triclinic GaAg9S6 (P1), n-type carriers
functional: r2SCAN + SOC
remark: The undoped crystal's own electrons and holes change the coefficient by 10 μV/K or more up to 10¹⁸ per cm³ at 600 K and up to 10¹⁹ at 900 K, and the second set's often at heavier doping and lower temperature too. Those values hang on the gap, and on giving electrons and holes the same relaxation time. r2SCAN usually makes a gap too narrow. HSE06 gives these bands a gap of 0.89 eV
thermopower S with 1e+18 carriers/cm³ at 900 K: -190 uV/K
thermopower S with 1e+19 carriers/cm³ at 900 K: -177 uV/K
thermopower S with 1e+20 carriers/cm³ at 900 K: -79 uV/K

rhombohedral TaBa3NaO6 (R-3c), mobile holes (h⁺)
functional: r2SCAN + SOC
remark: The holes are so heavy that they may hop rather than move in bands, which the calculation assumes
thermopower S with 1e+18 carriers/cm³ at 900 K: 862 uV/K
thermopower S with 1e+19 carriers/cm³ at 900 K: 663 uV/K
thermopower S with 1e+20 carriers/cm³ at 900 K: 465 uV/K
thermopower S with 1e+21 carriers/cm³ at 900 K: 267 uV/K